DFT results

C on O's site near the interface of amorphous Al2O3 on amorphous InGa3Zn2O8, 1.8 Å into the amorphous InGa3Zn2O8 from interface 1 by TASK (remark: one site in one model; the glass itself may hold the carrier; includes a wider rearrangement of the stack; an unsure charge correction; its depth differs with its charge; the same calculation in HSE06 missed its lab check) -> (+6/+2) charge transition level above the VBM of amorphous InGa3Zn2O8 2.54 eV
O_i point defect near the interface of a-HfO2 on a-InGa3Zn2O8, 1.0 Å deep in amorphous InGa3Zn2O8 measured from interface 2, +2 state with 1 Hf, 1 In and 2 O neighbours, -2 state with 2 Hf and 1 In neighbours by HISS (remark: one site in one model; a metastable level in HSE06; the glass itself may hold the carrier; the defect moves or rebonds away from this site; the same calculation in HSE06 missed its lab check) -> (0/-1) charge transition level above the VBM of amorphous InGa3Zn2O8 3.46 eV